{"formula": "baddeleyite-type HfO2", "case": "N in an interstitial position", "xc": "HSE06 hybrid DFT", "remark": "a lower state may be missing; the host's gap may be too narrow; this method missed its lab check", "transition level above valence band (+3/+2) [eV]": 0.96, "transition level below conduction band (+3/+2) [eV]": 4.73, "transition level above valence band (+2/+1) [eV]": 2.01, "transition level below conduction band (+2/+1) [eV]": 3.67}
{"formula": "β-SiC", "case": "substitutional H on the C site", "xc": "r2SCAN with HSE06 band edges", "remark": "an unsure finite-size correction", "transition level above valence band (+3/+1) [eV]": 0.94, "transition level below conduction band (+3/+1) [eV]": 1.28}
{"formula": "alpha-Si3N4", "sg": "P31c", "case": "interstitial C", "xc": "DD-RSH-CAM", "remark": "a lower state may be missing; this method missed its lab check", "transition level above valence band (+2/+1) [eV]": 2.32, "transition level below conduction band (+2/+1) [eV]": 4.93, "transition level above valence band (+1/0) [eV]": 2.84, "transition level below conduction band (+1/0) [eV]": 4.41, "transition level above valence band (0/-1) [eV]": 3.67, "transition level below conduction band (0/-1) [eV]": 3.58}
{"formula": "Si substituting for Mo in free-standing monolayer 2H-MoS2", "xc": "HSE06 hybrid DFT", "remark": "such values missed their lab check", "transition level above valence band (-1/-2) [eV]": 2.00, "transition level below conduction band (-1/-2) [eV]": 0.22, "transition level relative to the vacuum level (-1/-2) [eV]": -4.37}